Simulation summary

At the SevenNet-0 (machine-learned potential) level, tetragonal AuPd3 (#139) (under 2 GPa) shows a V/N of 15.9 Å3/atom.
According to HSE06, rhombohedral Cd3Hg2S5 (#160) (-1% strain applied along the [0001] axis) has a theoretical smallest valence-to-conduction band gap at the same k-point of 1.131 eV, a strain energy of 0.569 meV atom⁻¹ and a σ_uniaxial (tensile > 0) of -0.704 GPa.
At the r2SCAN level, monoclinic MnPt5 (#10) shows a density of states N(E) averaged over approximately EF ± 0.4 eV of 0.779 states/eV per atom, a spin polarization P close to the Fermi level of 14.36 %, a maximum zone-centre vibrational frequency of the computational cell of 223.5 cm^-1 and a max. atomic spin moment ms of 4.163 Bohr magnetons.
At the HSE06 level, BaCaNi (P21/m) shows a theoretical band gap Eg of 0.00 eV.
At the PBEsol level, rhombohedral AuCoFe3Ti (#160) (remark: doubtful) shows a V/N of 12.4 Å3/atom.
At the r2SCAN level, rhombohedral Ag3Te8Y3Zr (#166) shows a theoretical smallest valence-to-conduction band gap at the same k-point of 0.835 eV.
According to r²SCAN+rVV10, hexagonal BaInNi (#187) has a theoretical band gap Eg of 0.00 eV.
At the PBEsol level, orthorhombic Hf2N3Sc (#71) shows a compression modulus of 261 GPa.
According to HSE06, tetragonal SbYZr (#129) has a density of states N(E) averaged over approximately EF ± 0.2 eV of 0.720 states/eV per atom.
At the TPSSh level, trigonal Be5MgS2Te4 (#156) (+3% [0001] uniaxial strain, lateral dimensions fixed) shows a theoretical band gap Eg of 1.30 eV.
According to PET-OMat-S (machine-learned potential), hexagonal Al2GaN3 (#186) (under 16 GPa) has a V/N of 10.2 Å3/atom.
According to HSE06+D3(BJ), PtI2Br2 (P2/m) has an E_f of -0.42 eV atom⁻¹.